| Crystal | System | Theory | Remark | Binding energy of occupied level 8 counted down from the HOMO, degenerate levels counted once [eV] | Binding energy of occupied level 9 counted down from the HOMO, degenerate levels counted once [eV] | Binding energy of occupied level 10 counted down from the HOMO, degenerate levels counted once [eV] | Binding energy of occupied level 11 counted down from the HOMO, degenerate levels counted once [eV] |
|---|---|---|---|---|---|---|---|
| gaseous PF2Cl | name: chlorodifluorophosphine | G0W0@ωB97X-D3(BJ)//ωB97X-D3(BJ) | not checked against measurements | 21.8 | 26.3 | 38.2 | 39.2 |